{"compound": "triclinic In₈Al₈Se₇S₉", "space_group": "P-1", "method": "derived from HSE06, and from the study of doping limits (r2SCAN+rVV10, against HSE06's band edges)", "separation of the n-type and p-type Fermi-level pinning energies [eV]": 0.82}
{"compound": "monoclinic lithium magnesium tin selenide Li₂MgSnSe₄", "space_group": "P2₁", "method": "derived from HSE06, and from the study of doping limits (r2SCAN+rVV10, against HSE06's band edges)", "separation of the n-type and p-type Fermi-level pinning energies [eV]": 0.69}
{"compound": "monoclinic MgSc₈(SH)₆S₁₀", "space_group": "C2", "method": "derived from HSE06, and from the study of doping limits (r2SCAN, against HSE06's band edges)", "separation of the n-type and p-type Fermi-level pinning energies [eV]": 0.60}
{"compound": "hexagonal cesium tantalum tungsten sulfide CsTaW₆S₁₄", "space_group": "P-6", "method": "derived from HSE06, and from the study of doping limits (r2SCAN+rVV10, against HSE06's band edges)", "separation of the n-type and p-type Fermi-level pinning energies [eV]": -0.06}
{"compound": "triclinic Ca₄PrTb₃Al₄Te₁₆", "space_group": "P-1", "method": "derived from HSE06, and from the study of doping limits (r2SCAN+rVV10, against HSE06's band edges)", "separation of the n-type and p-type Fermi-level pinning energies [eV]": 0.52}
{"compound": "orthorhombic lithium platinum sulfide Li₂PtS₂", "space_group": "Cmc2₁", "method": "derived from HSE06, and from the study of doping limits (r2SCAN, against HSE06's band edges)", "separation of the n-type and p-type Fermi-level pinning energies [eV]": 1.29}
{"compound": "tetragonal Ga₄Sb₃As", "space_group": "I-42m", "method": "derived from HSE06, and from the study of doping limits (r2SCAN+rVV10, against HSE06's band edges)", "separation of the n-type and p-type Fermi-level pinning energies [eV]": 1.97}
{"compound": "β′-As₂Te₃", "method": "derived from HSE06, and from the study of doping limits (r2SCAN+rVV10, against HSE06's band edges)", "separation of the n-type and p-type Fermi-level pinning energies [eV]": 0.42}
{"compound": "tetragonal lithium cadmium aluminum telluride LiCd₂Al₅Te₁₀", "space_group": "I-4", "method": "derived from HSE06, and from the study of doping limits (r2SCAN+rVV10, against HSE06's band edges)", "separation of the n-type and p-type Fermi-level pinning energies [eV]": 0.62}
{"compound": "monoclinic Zn₃Al₆SiP₄Se₈", "space_group": "P2", "method": "derived from HSE06, and from the study of doping limits (r2SCAN, against HSE06's band edges)", "separation of the n-type and p-type Fermi-level pinning energies [eV]": 0.56}
{"compound": "KSbO2", "space_group": "C2/c", "method": "derived from HSE06, and from the study of doping limits (r2SCAN, against HSE06's band edges)", "separation of the n-type and p-type Fermi-level pinning energies [eV]": 2.47}
{"compound": "RhTaO4", "space_group": "P2/c", "method": "derived from HSE06, and from the study of doping limits (r2SCAN, against HSE06's band edges)", "separation of the n-type and p-type Fermi-level pinning energies [eV]": 0.89}
{"compound": "tetragonal KInGe₄Se₈S₂", "space_group": "I-4", "method": "derived from HSE06, and from the study of doping limits (r2SCAN+rVV10, against HSE06's band edges)", "separation of the n-type and p-type Fermi-level pinning energies [eV]": 0.55}
{"compound": "Cs11KMg2Ge16", "space_group": "P21", "method": "derived from HSE06, and from the study of doping limits (r2SCAN, against HSE06's band edges)", "separation of the n-type and p-type Fermi-level pinning energies [eV]": 0.69}
{"compound": "orthorhombic AgZn₆AlTe₂S₆", "space_group": "Fmm2", "method": "derived from HSE06, and from the study of doping limits (r2SCAN, against HSE06's band edges)", "separation of the n-type and p-type Fermi-level pinning energies [eV]": 0.52}